## Li2OsO4 in P-1
r²SCAN results
osmium electric field gradient (V<sub>zz</sub>): 22.6 ×10²¹ V/m²
η<sub>Q</sub>(Os): 0.78
Os NQCC (absolute value): 469 MHz
max. NQR freq. (Os): 257 MHz

## tetragonal Fe<sub>2</sub>IrPt in I4/mmm, No. 139
r²SCAN results
iridium electric field gradient (V<sub>zz</sub>): 5.58 ×10²¹ V/m²
η<sub>Q</sub>(Ir): 0.00
Ir NQCC (absolute value): 110 MHz
max. NQR freq. (Ir): 55.1 MHz

## SrCu2O2 in I41/amd, electrons
HSE06 + spin-orbit coupling results
maximum S²σ/τ at 300 K for abs(S) ≥ 100 μV/K: 3.3 ×10¹⁰ W/(m K² s)
maximum S²σ/τ at 600 K for abs(S) ≥ 100 μV/K: 28 ×10¹⁰ W/(m K² s)

## tetragonal Cs<sub>3</sub>Ca<sub>2</sub>Cl<sub>6</sub> in I4/mmm, No. 139
r²SCAN+rVV10 results
CBM effective mass: 3.10 m_0

## tetragonal LaVO<sub>4</sub> in I4<sub>1</sub>/amd, No. 141, vanadium interstitial
DD-RSH-CAM results
charge-state transition level (5+/4+) referenced to the VBM: 0.06 eV
charge-state transition level (5+/4+) under the CBM: 6.19 eV

## orthorhombic ordered Sn<sub>0.875</sub>Ge<sub>0.125</sub>O<sub>2</sub> in Immm, No. 71, antimony dopant on a tin site (Sb<sub>Sn</sub>), lattice site 2a (0 0 0), growth environment most favourable for its incorporation
r²SCAN with HSE06 band edges results
remark: further charges may be stable
formation energy (E<sub>F</sub> = E<sub>g</sub>/2): -1.36 eV

## monoclinic Ba<sub>2</sub>ZnO<sub>3</sub> in C2/c, No. 15, chromium dopant on a zinc site (Cr<sub>Zn</sub>), growth conditions giving the lowest defect formation energy
r²SCAN with HSE06 band edges results
formation energy (E<sub>F</sub> = E<sub>g</sub>/2): 0.09 eV

## orthorhombic Ga<sub>2</sub>Sn<sub>2</sub>S<sub>5</sub> in Pna2<sub>1</sub>, No. 33, r2SCAN-optimized structure
G0W0 and the Wannier-Mott model, for the lowest exciton, which may be dark or indirect results
remark: with the binding by the Wannier–Mott model
calculated E<sub>g</sub>,opt: 2.58 eV
lab value: Ga2Sn2S5 (orthorhombic): band gap = 2.02 eV

## CuBr(100) (F-43m)/ZnSnP<sub>2</sub>(100) (I-42d) junction, coincidence cell 2
r²SCAN+rVV10 with HSE06 band edges results
remark: not checked against measurements
valence band step from the substrate to the film: 0.13 eV

## hexagonal Hf<sub>3</sub>NiPdAuAl<sub>3</sub> in P-6, No. 174, 197Au nuclear gamma resonance (NGR) spectrum
r²SCAN results
electric quadrupole splitting at the gold nucleus: 1.57 mm/s
gold electric field gradient (V<sub>zz</sub>): 14.8 ×10²¹ V/m²
η<sub>Q</sub>(Au): 0.00

## MgCN2 in R-3m, at 300 K
r²SCAN results
lattice thermal conductivity κ<sub>L</sub>: 30 W/m·K
monoisotopic lattice thermal conductivity: 31 W/m·K
phonon thermal conductivity for a grain size of 100 nm: 22 W/m·K
phononic thermal diffusivity: 12 mm²/s
heat-capacity-weighted anharmonic phonon linewidth as a percentage of frequency: 1.1

## hexagonal TaWCo<sub>6</sub> in P-6m2, No. 187
r²SCAN + spin-orbit coupling results
orbital moment per W atom (M ∥ c): -0.003 Bohr magnetons
orbital magnetic moment of tantalum with spins along [120]: -0.002 Bohr magnetons
orbital magnetic moment of tungsten with spins along [120]: 0.009 Bohr magnetons

## hexagonal Sc<sub>3</sub>Pd<sub>2</sub>Au<sub>3</sub> in P-62m, No. 189, 197Au nuclear gamma resonance (NGR) spectrum
r²SCAN results
electric quadrupole splitting at the gold nucleus: 3.37 mm/s
gold electric field gradient (V<sub>zz</sub>): 31.8 ×10²¹ V/m²
η<sub>Q</sub>(Au): 0.05

## rhombohedral CaCu in R-3m, No. 166
r²SCAN+rVV10 results
first (lowest) plasmon energy: 2.89 eV
width of the transparency window above the plasmon: 0.00 eV

## open-framework Si (Si24), arsenic on a lattice site (As<sub>Si</sub>), 8f site at (0, 0.24, 0.05), most favorable growth conditions for the defect
r²SCAN with HSE06 band edges results
remark: further charges may be stable
formation energy E<sub>f</sub> of the defect with charge +1 for a Fermi level at the top of the valence band: 0.07 eV
formation energy E<sub>f</sub> of the defect with charge 0 for a Fermi level at the top of the valence band: 1.07 eV

## monoclinic Ca<sub>6</sub>N<sub>3</sub>Se in P2<sub>1</sub>/m, No. 11
r²SCAN results
E<sub>f</sub>: -1.13 eV atom⁻¹

## TiGe<sub>2</sub> on top of Cd<sub>2</sub>SeTe(110)
r²SCAN with HSE06 band edges results
remark: this method failed a lab check: a barrier's change between two contacts on one III–V crystal; this method failed a lab check: a barrier's change between two nitrides or other such compounds on Si or Ge
Schottky barrier Φ<sub>n</sub>: -0.14 eV
Schottky barrier Φ<sub>p</sub>: 1.24 eV

## alpha-Al<sub>2</sub>O<sub>3</sub>, defect pair of a chlorine dopant on an oxygen site and a lanthanum dopant on an aluminum site (Cl<sub>O</sub>–La<sub>Al</sub>)
HSE results
net spin moment at charge +2: 1 Bohr magnetons
net spin moment at charge +1: 0 Bohr magnetons

## hexagonal CaAgBi in P6<sub>3</sub>mc, No. 186
GW (G0W0 from HSE06) results
calculated minimum direct band gap: 0.18 eV

## TaN on top of GaAs(110)
r²SCAN results
interface energy E<sub>int</sub>: 1.10 J m⁻²

## orthorhombic Mn<sub>4</sub>Fe<sub>2</sub>P<sub>3</sub> in Amm2, No. 38
r²SCAN + spin-orbit coupling results
orbital moment per Fe atom (M ∥ a): 0.056 Bohr magnetons
orbital moment per Fe atom (M ∥ c): 0.056 Bohr magnetons

## V2MoSe6 in C2/m
r²SCAN results
Weiss constant θ: -0.096 K

## KNa3Au2Bi2 in Pm, 197Au Mössbauer spectrum
r²SCAN+rVV10 results
electric quadrupole splitting at the gold nucleus: -4.08 mm/s
gold electric field gradient (V<sub>zz</sub>): -36.3 ×10²¹ V/m²
η<sub>Q</sub>(Au): 0.60

## monoclinic ZnInGaSe<sub>2</sub>S<sub>2</sub> in C2, No. 5
r²SCAN results
rms atomic displacement of zinc per Cartesian direction at 0 K: 0.049 Å
rms atomic displacement of indium per Cartesian direction at 0 K: 0.041 Å
rms atomic displacement of gallium per Cartesian direction at 0 K: 0.045 Å
rms atomic displacement of selenium per Cartesian direction at 0 K: 0.044 Å
rms atomic displacement of sulfur per Cartesian direction at 0 K: 0.053 Å

## La4IrAsTe2 in P2/m
r²SCAN+rVV10 results
elastic tensor component C<sub>44</sub>: 21.0 GPa
elastic tensor component C<sub>66</sub>: 10.9 GPa

## Sc8IrCu2 in C2/m, 193Ir Mössbauer spectrum
r²SCAN results
electric quadrupole splitting at the iridium nucleus: -2.03 mm/s
iridium electric field gradient (V<sub>zz</sub>): -11.7 ×10²¹ V/m²
η<sub>Q</sub>(Ir): 0.90

## orthorhombic Hf<sub>2</sub>ZrIrAu<sub>2</sub>Ga<sub>3</sub> in Amm2, No. 38, 193Ir nuclear gamma resonance (NGR) spectrum
r²SCAN results
electric quadrupole splitting at the iridium nucleus: -1.02 mm/s
iridium electric field gradient (V<sub>zz</sub>): -6.60 ×10²¹ V/m²
η<sub>Q</sub>(Ir): 0.20

## Y2Co2Zn in C2/c
r²SCAN + spin-orbit coupling results
MAE density: 0.19 MJ/m³
magnetic anisotropy energy (MAE): 0.055 meV per magnetic atom

## orthorhombic Sc<sub>3</sub>Fe in Immm, No. 71
r²SCAN + spin-orbit coupling results
orbital moment per Fe atom (M ∥ a): 0.047 Bohr magnetons
orbital moment of Fe with magnetisation in the [0 1 −0.28] direction: 0.041 Bohr magnetons

## anatase (TiO<sub>2</sub>), fluorine dopant on an oxygen site (F<sub>O</sub>)
HSE results
remark: further charges may be stable
charge-state transition level (+/0) referenced to the VBM: 3.67 eV

## rhombohedral Y<sub>2</sub>Co<sub>7</sub> in R-3m, No. 166
r²SCAN results
total magnetic moment per atom: 1.15 μB per atom
lab value: Y2Co7 (phase not stated): saturation moment per atom = 0.822 μB

## tetragonal BaAuZn<sub>2</sub>Ga in I4mm, No. 107, 197Au nuclear gamma resonance (NGR) spectrum
r²SCAN results
electric quadrupole splitting at the gold nucleus: -1.23 mm/s
gold electric field gradient (V<sub>zz</sub>): -11.6 ×10²¹ V/m²
η<sub>Q</sub>(Au): 0.00